Calculated properties

Calculations on interstitial H near the interface of amorphous Al2O3 on SnO(001) (5.3 Å into SnO from interface 2, charge +1 configuration bonded to 1 O, charge -1 configuration bonded to 2 Sn) with HSE06+D3(BJ) (remark: one site in one model; one charge is only metastable; this method missed its lab check) yield a Fermi level position above the SnO VBM where the stable charge state changes between +1 and 0 of 0.83 eV, an E_c − E(+1/0), SnO of -0.59 eV, an E_t − E_v (+1/0), a-Al2O3 of 4.07 eV, an E_CBM(a-Al2O3) − ε(+1/0) of 1.37 eV, a Fermi level position above the SnO VBM where the stable charge state changes between +1 and -1 of 0.53 eV and an E_c − E(+1/-1), SnO of -0.29 eV.